Simulation summary

According to r²SCAN, Zr2WAu (space group Fm-3m) (remark: without LO-TO splitting) has a highest zone-center phonon frequency of 198 cm⁻¹.
At the HSE level, CSi3 (space group P3m1) shows a volume of 14.7 Å³ per atom.